Computed values

formula, symmetry, theory, result
AlMg14Sb, Amm2, r²SCAN, computed energy gap including spin-orbit interaction 0.00 eV
Mg3Ti4P6O24, P-1, r2SCAN+U, magnetic moment per atom 0.11 Bohr magnetons per atom